Computed values

| Crystal | Case | Method | Remark | Result |
|---|---|---|---|---|
| (225) Σ33 symmetric tilt boundary about [1-10] in fcc Cu | - | LAK + Landauer transport | the same calculation in r2SCAN missed its lab check; may include another fault beside the boundary; may depend on the cell's size | RA 0.0902 fΩ m²; R̄ 9.25 % |
| In vacancy near the Al₂O₃/InP(001) interface with In termination | at 3.5 Å into InP off interface 1, the cation-terminated InP (001) upper face bordering Al₂O₃, with bonds to 4 P | HSE06 | one site in one model; the defect moves or rebonds away from this site | total spin magnetic moment (q = +1) 0.00 μB; shortest P–P internuclear distance across the vacancy with defect charge q = +1 2.26 Å |